Calculated properties

W/TiN/W trilayer of bcc W(110) and approximately 5 Å of TiN quenched from the melt, ground state among 3 small samples only, first-named layer at the bottom, close-packed rows parallel across the stack / r²SCAN (remark: a learned potential made the glass; the film has reacted with the leads) / σ_Bader(W, bottom) 2.3 e/nm² / Bader charge per area on the TiN (positive = electron deficit) -2.3 e/nm² / net sheet charge density of the upper W (Bader partitioning) 0.0 e/nm²